Calculated properties

Formula	Symmetry	Method	Remark	E_form [eV/atom]
InPbI₂Br	Cm	LDA	-	-0.90
BeZn5S4Se2	P3m1	r2SCAN+rVV10	doubtful: it includes the strain energy of another functional's geometry	-0.96
HfNi₂P₂	P3̄m1	r2SCAN+rVV10	-	-0.94
GaAl₂Sb₃	C222₁	SCAN	doubtful: it includes the strain energy of another functional's geometry	-0.19
ordered SiTe₁.₅S₀.₅	Cm	PET-OMat-S+D3(BJ) (machine-learned potential)	-	-0.14
ordered Sn₀.₅Ge₀.₅S₀.₂₅Te₀.₅Se₀.₂₅	Pm	r2SCAN	doubtful: it includes the strain energy of another functional's geometry	-0.21
Hf₂PdPt₅	I4/mmm	rSCAN	doubtful: it includes the strain energy of another functional's geometry	-1.13
HfPtZn₄	P6/mmm	LDA	doubtful: it includes the strain energy of another functional's geometry	-0.38
Zn2Ge2P3Sb	C2	PET-OMAD-S (machine-learned potential)	-	-0.12
Y2Ir2Li	Immm	r2SCAN	-	-0.72
LiMgAs	F-43m	PBEsol	-	-0.74
Hg₃SSe₂	P31m	PET-MAD-S 1.6 (machine-learned potential)	-	-0.24